Computed values

Crystal	Space group	Case	Theory	Surface formation energy [J/m2]
Cs2ZrI6	Fm-3m	(111) surface, 13.3 Å film	PBEsol	0.06
ZrVNi₄	C2/m, No. 12	(100)-oriented surface, slab thickness = 3.9 Å	PET-OMat-S (machine-learned potential)	2.19